Computed values

Q: What does HSEsol give for Mo4S5Te3 (P3m1)?
A: The calculated HOMO-LUMO gap is 0.104 eV.

Task: estimate the B3LYP result for a neutral monovacancy (site 1 of 2) in ST12 Ge (supercell of 24 atoms) (remark: doubtful: the step to a band edge, which was taken from another method's bands, may not hold here).
Answer: calculated HOMO-LUMO gap 0.000 eV

Task: estimate the r2SCAN+D3(BJ) result for Sn5Ge11 (P3m1, trigonal).
Answer: calculated HOMO-LUMO gap 0.000 eV

Task: estimate the r2SCAN+rVV10 result for SnSi9 (R3m, rhombohedral).
Answer: calculated HOMO-LUMO gap 0.021 eV